DFT results

* ZnLiKO₂ in P3m1, No. 156: DFT (PBEsol) Debye temperature from elastic constants 488.9 K
* ZnSnSbBi in R3m, No. 160: DFT-LDA Debye temperature from elastic constants 173.3 K
* Cu₅Rh in Cmmm, No. 65: HSE12s Debye temperature from elastic constants 321.0 K
* MgSrBaB₂O₆ in Cm, No. 8: DFT (PBEsol) Debye temperature from elastic constants 444.7 K